{"formula": "CdZn4S3Te2", "sg": "R3m", "xc": "DFT-HSE06", "lowest zone-centre optic mode frequency (negative when imaginary) [cm^-1]": 29.68}
{"formula": "MgNbVO2F8", "sg": "Cm", "case": "+3.6% uniaxial strain along [100]", "xc": "HSE06+D3(BJ)", "lowest zone-centre optic mode frequency (negative when imaginary) [cm^-1]": 52.69}
{"formula": "V-Ni compound V3Ni2", "sg": "I4/mmm", "case": "+2% uniaxial strain along [001]", "xc": "MEAM (force field)", "lowest zone-centre optic mode frequency (negative when imaginary) [cm^-1]": 83.62}
{"formula": "ordered Cs1.5Rb0.5Te", "sg": "P-4m2", "case": "+1.5% biaxial strain in the (001) plane, other dimensions held", "xc": "DFT-HSE06", "lowest zone-centre optic mode frequency (negative when imaginary) [cm^-1]": 33.67}
{"formula": "lanthanum iridium phosphide (LaIr2P2)", "sg": "I4/mmm", "case": "at 6 GPa", "xc": "DFT-HSE06", "lowest zone-centre optic mode frequency (negative when imaginary) [cm^-1]": 87.40}
{"formula": "tantalum niobium sulfide (TaNb5S6)", "sg": "P-31m", "case": "+2% biaxial strain in the (0001) plane", "xc": "DFT-HSE06", "lowest zone-centre optic mode frequency (negative when imaginary) [cm^-1]": 77.17}
{"formula": "magnesium lanthanum niobium oxide (Mg2LaNbO6)", "sg": "R3", "xc": "DFT-PBEsol", "lowest zone-centre optic mode frequency (negative when imaginary) [cm^-1]": 112.7, "average ε_∞": 4.568, "long-wavelength refractive index n_∞ averaged over polarisation directions": 2.137, "optical anisotropy Δn (n_e − n_o)": -0.090}
{"formula": "PdInO2", "sg": "P63/mmc", "xc": "DFT-PBEsol", "lowest zone-centre optic mode frequency (negative when imaginary) [cm^-1]": 41.86}